formula  symmetry  system  functional  DOS near EF (about ±0.4 eV) [states/eV per atom]
SnZrTe4  Imma  -  LDA  0.560
InCuSc  P63/mmc  neutral Sc_i, simulation box of 36 atoms  HSE06  0.490